formula & system & theory & remark & surface stress along the cell's 5.09 Å edge (positive if tensile) [N/m] & surface stress perpendicular to the cell's 5.09 Å edge (positive if tensile) [N/m] & magnitude of the shear surface stress along the cell's 5.09 Å edge [N/m] \\
\hline
a free-standing (010) film of 6 cation layers cut from monoclinic (P21/c) HfO2 & with 1 H2O taken up on each face per 26 Å² cell & r2SCAN+rVV10 & not checked against measurements & 0.22 & 1.54 & 1.50 \\